formula; case; theory; remark; length of the O–Si bond [angstrom]; distance from surface O to the bonded Ta atom of the adsorbate [angstrom]
α-cristobalite SiO2(101) surface with 4.9 single silanol groups per nm²; "surface O atom (bonded to Si, and to Ta of the adsorbate; 0.1 Å above the adsorbate-free surface's top heavy atom) beside the adsorbed product of the step O-Ta(NMe2)4* + NH3 → O-Ta(NH2)(NMe2)3* + HNMe2 (earlier: Ta(NMe2)5 binds at O-H and loses NMe2 as HNMe2), coverage 0.61 per nm²"; r²SCAN+rVV10; the product may have lower forms; 1.59; 1.98